First-principles data

formula; symmetry; theory; volume [Å³/atom]
Ti2Nb2Al4Si2C9; P-3m1, trigonal; r2SCAN; 10.9
Mo3Sn; P4/nmm, tetragonal; r2SCAN; 18.1
In5P18; P3m1, trigonal; r²SCAN+rVV10; 20.7
Mg14CdPb; P-3m1; r2SCAN; 23.0
ordered LaHf0.5Zr0.5TaO6; Pc, monoclinic; r2SCAN; 13.4
Ta2CN2H2; R-3m, rhombohedral; r²SCAN+D4; 9.5
Li2RhZn; F-43m, cubic; r2SCAN; 13.1
NaSr3SiS3; I-43m, cubic; r2SCAN; 26.9
Zr5Bi3; P63/mcm; r²SCAN+rVV10; 23.7
CsCuSe2; Cmcm; r²SCAN+rVV10; 36.1
Zr4O5N2; Amm2; r2SCAN; 14.3
MgBeTe2; Pna2_1, orthorhombic; r2SCAN; 27.8